Calculated properties

At the harmonic transition-state theory on RPBE//rev-vdW-DF2 level, the dissociation of adsorbed CH<sub>3</sub>CH<sub>2</sub>OH into adsorbed CH<sub>2</sub>CH<sub>2</sub>OH and H on Rh(111) at an EtCp precoverage of 1.9 nm⁻² (lateral cell area: 1.57 nm²) shows a log10 of the backward rate constant in s⁻¹ (300 °C, per site at unit coverages) of 9.1.
At the transition-state theory on r2SCAN+rVV10 level, the reaction WCl5 → WCl4* + Cl* (dissociative adsorption) on bare α-Al2O3(0001) (lateral cell size 1.37 nm²) (remark: this method missed its lab check on barriers) shows a log10 of the rate constant of crossing the barrier in s⁻¹ (from the adsorbed state, 100 °C) of 9.5, a log10 of the rate constant of crossing the barrier in s⁻¹ (from the adsorbed state, 200 °C) of 10.1, a log10 of the rate constant of crossing the barrier in s⁻¹ (from the adsorbed state, 300 °C) of 10.5 and a log10 of the rate constant of crossing the barrier in s⁻¹ (from the adsorbed state, 400 °C) of 10.7.
According to binary-encounter-Bethe (BEB) theory on G0W0 levels//ωB97X-D3(BJ), gaseous GeMe3(StBu) (name: (tert-butanethiolato)trimethylgermane) (remark: this method missed its lab check) has a peak total electron-impact ionization cross section of 29.6 Å².
According to r2SCAN + harmonic transition-state theory, Cl<sub>i</sub> diffusion in AlN<sub>2</sub>Ti [I4<sub>1</sub>/amd] (ground state Cl_N with the N atom pushed out, fast direction lying in (001), p(Cl<sub>2</sub>) = 1 bar, infinite dilution, compound formation suppressed) (remark: not checked against measurements; the small cell strains the interstitial, raising its energy; the small cell strains the saddle, raising its energy; a lower path may have been missed) has a log10 of the permeability in atoms/(m s) (100 °C) of -133.7, a log10 of the permeability in atoms/(m s) (400 °C) of -66.6 and a log10 of the permeability in atoms/(m s) (800 °C) of -35.4.
At the LDA on PBEsol geometries level, random substitution of nitrogen by sulfur in titanium mononitride (TiN) [Fm-3m] (24% of N sites, equivalent to 12.0 per 100 total lattice sites) shows a density of states at the Fermi level of 0.48 states/(eV atom).
According to r2SCAN ΔSCF on r2SCAN+rVV10 geometries, an O atom (in H5O3Si2; bonded to 2 O) of the adsorbed product of the step O-SiH2(SiH3)* + O3 → O-SiH(SiH3)(OOOH)* (earlier: Si3H8 binds at O-H and loses SiH3 as SiH4) on (101) face of alpha-cristobalite SiO<sub>2</sub> carrying 4.9 hydroxyls per square nanometre as single silanols (at a coverage of 0.61/nm²) (remark: not checked against measurements; the product may have lower forms; less sure, as electrons probably drifted into a level that the hole pulls down) has a core-level O 1s binding-energy shift (relative to O bonded to 2 O in gaseous O3) of -6.86 eV and a final-state (screening) part of the O 1s shift (relative to O bonded to 2 O in gaseous O3) of -2.37 eV.
According to r2SCAN+rVV10, Hf<sub>0.5</sub>Zr<sub>0.5</sub>O<sub>2</sub> in the tetragonal P42/nmc structure with Y replacing 3.12% of the cations and H replacing 1.56% of the anions (fully relaxed Zr<sub>16</sub>Hf<sub>15</sub>YO<sub>63</sub>H supercell, one special quasi-random structure) (remark: this method missed its lab check) has an energy relative to the polar Pca21 phase of 48.6 meV per formula unit.
According to harmonic transition-state theory on rev-vdW-DF2, *AlClI<sub>2</sub> → *AlI<sub>2</sub> + *Cl on Ni<sub>2</sub>Al<sub>3</sub>(10-11) (Al-terminated) (remark: this method missed its lab check on barriers) has a log10 of the forward rate constant in s⁻¹ (200 °C) of 8.3, a log10 of the forward rate constant in s⁻¹ (300 °C) of 9.0, a log10 of the forward rate constant in s⁻¹ (400 °C) of 9.6, a log10 of the backward rate constant in s⁻¹ (300 °C, per site at unit coverages) of 9.7 and a log10 of the reaction probability per collision from the gas (300 °C) of 0.0.